Computed values

Calculations on the (010) surface of LiInTe2 [Pna21] with r2SCAN yield an E_vac − E_VBM of 5.85 eV.